Computed values

crystal  space group  system  method  remark  result
SrZn2F6  C2/m  (010) surface, 4.0 Å film  r²SCAN+SOC  -  electron affinity χ 2.7 eV
W7Mo  R-3m  neutral Mo vacancy, 32-atom cell  DFT (r2SCAN)  -  average nearest-neighbor outward relaxation at the defect site -0.017 Å; maximum host-atom displacement 0.029 Å
tetragonal MnRu4FeGa2  No. 123  Si-on-Ga substitution (Si_Ga) (site 1 of 2), 1/8 substitution  r²SCAN+rVV10  -  substitutional energy -1.0 eV
MoRuGe  P-6m2  (11-20) surface, 8.4 Å film  DFT (r2SCAN)  -  work function 4.6 eV
tetragonal Ga2SiS (110)  No. 122  11.7 Å thick  MACE-MPA-0 (machine-learned potential)  -  specific surface energy 0.6 J/m^2
orthorhombic cesium metavanadate (010)  No. 57  6.1 Å thick  TASK  -  ionization energy 6.1 eV
cubic CrIr3  No. 221  -  PBEsol+SOC  -  DOS within ~0.4 eV of EF 0.783 states/eV per atom; maximum spin magnetic moment on a single atom 1.583 μB; maximum magnitude of the site-projected orbital moment 0.045 μB
rock-salt CrN  Fm-3m  -  hybrid DFT (HSE06)  not the ground state  calculated E_gap 0.0 eV
rhombohedral Zn2Cr3GaSe8  No. 166  neutral Cr vacancy defect (Vac_Cr), 28-atom simulation cell  PBEsol+DMFT  not the ground state  max. long-lived d moment (PM state) 3.262 μB; maximum equal-time d-shell moment 3.465 μB
cubic Mg2VO4  No. 227  P-on-O substitution (P_O), 1/16 substitution  DFT (r2SCAN)  -  DOS within ~0.4 eV of EF 0.206 states/eV per atom; spin polarisation of the electronic states near the Fermi level 99.69 %; total spin magnetic moment of the cell 3 μB; maximum spin magnetic moment on a single atom 1.145 μB
fluorite-type radium fluoride (110)  -  6.7 Å thick  HSEsol  -  calculated smallest valence-to-conduction band gap at the same k-point 6.622 eV
monoclinic GaAl7P4As4  No. 8  -  PET-MAD-S 1.6+D3(BJ) (machine-learned potential)  -  E_form -0.6 eV per atom
trigonal CoPt2O6  No. 162  -  DFT (PBEsol)  -  DOS within ~0.2 eV of EF 0.631 states/eV per atom; spin polarisation of the electronic states near the Fermi level -22.29 %; Hill-averaged shear modulus GH 66.00 GPa; VRH Young's modulus 172.8 GPa; stiffness matrix element C11 293.6 GPa; stiffness matrix element C12 114.9 GPa
chalcopyrite magnesium germanium arsenide  -  Si-on-Ge substitution (Si_Ge), 1/8 substitution  vdW-DF3-opt1  -  calculated largest gap near EF 0.653 eV; calculated energy gap between occupied and unoccupied states 0.653 eV
zircon-type EuCrO4 (100)  -  10.9 Å thick  DFT (PBEsol)  -  magnetic moment 1.2 μB per atom
Ir2Rh3  P21/m  -  TM  -  DOS within ~0.2 eV of EF 1.135 states/eV per atom
cubic YScAgCu  No. 216  -  SevenNet-l3i5 (machine-learned potential)  -  polycrystalline longitudinal elastic wave velocity vl 4.028 km/s; S-wave velocity of the polycrystalline material 1.867 km/s; Debye temperature from elastic wave velocities 227.4 K
triclinic In3GaSe4  No. 1  neutral In antisite on the Ga site (In_Ga) (site 1 of 2), 32-atom simulation cell  HSE06+D3(BJ)  -  calculated largest gap near EF 1.300 eV; calculated energy gap between occupied and unoccupied states 1.300 eV
cubic TiMnPtAl  No. 216  Ag-on-Pt substitution (Ag_Pt), 1/8 substitution  DFT (r2SCAN)  -  a-axis length 6.029 Å; average distance from the dopant site to its 8 nearest neighbors 2.632 Å; change in average atomic volume 0.730 %
tetragonal LaPtAs (110)  No. 109  4.5 Å thick  TM  doubtful: it includes the strain energy of another functional's geometry  specific surface energy 1.2 J/m^2
In8Te3Se4S  P3m1  P substituting for Se (site 3 of 4), 1 in 12  SevenNet-l3i5+D3(BJ) (machine-learned potential)  -  substitutional energy 1.3 eV
Al8AsSb7  P3m1  -  DFT (r2SCAN)  -  a-axis length 4.314 Å; c lattice constant 28.42 Å
rhombohedral Pt2NiSi4 (10-11)  No. 166  9.7 Å thick  HSE12s  -  calculated E_gap 0.0 eV
SiBiTe3  -  Ge-on-Bi substitution (Ge_Bi) in a sheet, 1/6 substitution  DFT (r2SCAN)  -  work function 5.3 eV
orthorhombic HfTiSi (010)  No. 62  5.5 Å thick  MACE-MPA-0 (machine-learned potential)  -  specific surface energy 2.1 J/m^2
orthorhombic Mg2MnSe3  No. 44  -  optPBE-vdW  not the ground state; doubtful  directionally averaged hole effective mass (harmonic mean) 0.513 mₑ
monoclinic Ga2SSe2  No. 8  -  HSE12s  -  calculated smallest valence-to-conduction band gap at the same k-point 1.813 eV
orthorhombic HgZnS2 (010)  No. 33  7.9 Å thick  SevenNet-0+D3(BJ) (machine-learned potential)  -  specific surface energy 0.5 J/m^2
Ti3MoC3N  R3m  (11-20) surface, 6.0 Å film  DFT-LDA  -  work function 4.1 eV
Sc3AuO6  P-1  neutral Au-on-Sc antisite (6-fold site), 30-atom cell, from the pure elements  hybrid DFT (HSE06)  -  defect formation energy 10.4 eV
monoclinic RuRhCoNi2  No. 8  -  DFT (r2SCAN)  -  E_form 0.1 eV per atom
orthorhombic CuAsTe3 (100)  No. 36  8.5 Å thick  DFT-LDA  -  electron affinity χ 4.5 eV